Simulation summary

1L AlGaTe3 (α-In2Se3 prototype, bottom→top Te-Al-Te-Ga-Te), polar initial geometry, 4-coordinated metal lower and 6-coordinated metal upper, then relaxed
functional: r2SCAN+rVV10
remark: not checked against measurements; the polar form is unstable; another form is lower than the polar one
shortest Al-Te distance (Al with 4 neighbors): 2.54 Å
longest Al-Te distance (Al with 4 neighbors): 2.67 Å
shortest Ga-Te distance (Ga with 6 neighbors): 2.73 Å
longest Ga-Te distance (Ga with 6 neighbors): 2.94 Å